First-principles data

Q: What does ωB97M-V without VV10//ωB97X-D3(BJ) give for gaseous BMe3(AsH3) (name: (arsine)trimethylboron) (remark: not checked against measurements)?
A: The mean static electronic polarizability ⟨α⟩ is 13.3 Å³.

Q: What does ωB97M-V without VV10//ωB97X-D3(BJ) give for gaseous ZnMePh (name: methyl(phenyl)zinc) (remark: not checked against measurements)?
A: The mean static electronic polarizability ⟨α⟩ is 16.2 Å³.